Computed values

* gallium arsenide (No. 216), ordered alloy formed by replacing 1 out of every 8 Ga atoms with B, neutral Ga$_7$BAs$_8$ supercell, space group F-43m, uniaxial tension along [111], all other stress components relaxed: r2SCAN meta-GGA (remark: not checked against measurements; the structure may change to another form before the highest stress; the functionals may not fail in the same way; earlier instabilities weren't tested) ε$_{eng}$ at peak tensile stress 17.5 %, Δσ$_{ideal}$/σ$_{ideal}$(pure host) -14.4 %